Computed values

We ran DFT-r2SCAN on CoCr2Se4 (100) [C2/m, no. 12] (outermost layer Cr, subsurface Se) and found that its displacement of surface chromium atoms away from the middle of the slab is -2.57 Å. We ran DFT-r2SCAN on La2HfVN5 (100) [Cmc21, no. 36] (outermost layer La2HfVN5, subsurface La2HfVN5) and found that its displacement of surface lanthanum atoms away from the middle of the slab is -0.12 Å, its displacement of surface hafnium atoms away from the middle of the slab is -0.31 Å and its displacement of surface vanadium atoms away from the middle of the slab is -0.03 Å. When CsCl-type TmZn (111) (outermost layer a half layer of Zn, subsurface Tm) is calculated with DFT-r2SCAN, the displacement of surface zinc atoms away from the middle of the slab is -0.32 Å. We ran DFT-r2SCAN on LaAg2InF8 (101) [P2/m, no. 10] (outermost layer F, subsurface F and 2 F) and found that its displacement of surface fluorine atoms away from the middle of the slab is 0.06 Å. When ScTi2Sn (001) [Cmcm, no. 63] (outermost layer ScTi2Sn, subsurface ScTi2Sn) is calculated with DFT-r2SCAN, the displacement of surface scandium atoms away from the middle of the slab is -0.09 Å, the displacement of surface titanium atoms away from the middle of the slab is -0.20 Å and the displacement of surface tin atoms away from the middle of the slab is 0.12 Å. We ran DFT-r2SCAN on Nd3Si2S8Br (110) [C2/c, no. 15] (outermost layer a half layer of Br, subsurface Nd) and found that its displacement of surface bromine atoms away from the middle of the slab is 0.44 Å. When Ti3GaC2 MAX phase (10-12) (outermost layer a half layer of Ga2C2, subsurface Ti) is calculated with DFT-r2SCAN, the displacement of surface gallium atoms away from the middle of the slab is -0.28 Å and the displacement of surface carbon atoms away from the middle of the slab is -0.25 Å. When the (021) surface of beta-TeO2 [Pbca] (ending in O over Te) is calculated with r2SCAN+rVV10, the displacement of surface oxygen atoms away from the middle of the slab is 0.04 Å. When Ca3Zn8 (100) [Immm, no. 71] (outermost layer Ca3Zn8, subsurface Ca3Zn8) is calculated with DFT-r2SCAN, the displacement of surface calcium atoms away from the middle of the slab is -0.06 Å. When the (0001) surface of NiNb3Se6 [P6322] (ending in half a plane of Ni over 3 Se) is calculated with DFT-r2SCAN, the displacement of surface nickel atoms away from the middle of the slab is -0.54 Å. We ran DFT-r2SCAN on a (10-11) slab of Y2O2(CN2) [P63/mmc, no. 194] (outermost layer O, subsurface N) and found that its displacement of surface oxygen atoms away from the middle of the slab is 0.35 Å. When HfAu2 (110) [I4/mmm, no. 139] (outermost layer HfAu2, subsurface HfAu2) is calculated with DFT-r2SCAN, the displacement of surface hafnium atoms away from the middle of the slab is -0.03 Å and the displacement of surface gold atoms away from the middle of the slab is 0.03 Å. We ran DFT-r2SCAN on NiB (110) [I41/amd, no. 141] (outermost layer NiB, subsurface NiB) and found that its displacement of surface nickel atoms away from the middle of the slab is -0.12 Å and its displacement of surface boron atoms away from the middle of the slab is -0.06 Å. We ran DFT-r2SCAN on the (01-15) surface of LuCuO2 [R-3m] (ending in half a plane of Cu over LuO2) and found that its displacement of surface copper atoms away from the middle of the slab is -0.96 Å. When Sr2CoF6 (10-2) [P21/c, no. 14] (outermost layer F, subsurface F and Sr) is calculated with r2SCAN+U, the displacement of surface fluorine atoms away from the middle of the slab is -0.37 Å. We ran DFT-r2SCAN on SrNi2B2 (111) [Cmcm, no. 63] (outermost layer B, subsurface Ni) and found that its displacement of surface boron atoms away from the middle of the slab is -0.16 Å.